| Compound | System | Theory | Remark | e²qQ/h of ⁷³Ge [MHz] | Local spin population from Voronoi analysis [electrons] |
|---|---|---|---|---|---|
| tetragonal GeO2 | cadmium substitutional on germanium (Cd(Ge)), charge 0, spin 1, about D2h symmetry, nucleus: Ge with 6 O at 1.84 to 1.91 Å, 3.48 Å from the atom with the most spin, mean of 4 alike | PBEsol on HSE06 geometries | not a gapped ground state in this method | 25.1 | 0.001 |